tetragonal TiCoPt2 (P4/mmm, No. 123) | r²SCAN | bulk modulus: 228 GPa
Mg2Ir6B (Fm-3m) | r²SCAN | bulk modulus: 253 GPa
Na2PtTe2 (Cmc21) | r²SCAN+rVV10 | bulk modulus: 31 GPa
orthorhombic CuSbTe (Pbcn, No. 60) | r²SCAN | bulk modulus: 51 GPa